DFT results

Formula & Space group & Theory & Volume per atom [Å3/atom] \\
\hline
InGaBP3 & #156 & DFT-PBEsol & 18.7 \\
Pd4Ni & #139 & MEAM (force field) & 14.1 \\